Simulation summary

Calculations on Ru2Rh4Ni5 (P-1) with MACE-MPA-0 (machine-learned potential) yield an atomic volume of 12.8 A^3/atom. Calculations on Pd2AuCuSn4 (P312) with MACE-MPA-0 (machine-learned potential) yield an atomic volume of 21.2 A^3/atom. With HSE06+D3, we obtain for Cl (Cmce) (+0.75% uniaxial strain along [100]) a first-shell Cl bond distance (max.) of 1.971 Å and a ⟨ε⊥⟩ of -0.319 %. With DFT-r2SCAN, we obtain for Pd4Cu3Sn2 (C2/m) (remark: doubtful: it includes the strain energy of another functional's geometry) an E_f of -0.32 eV atom⁻¹.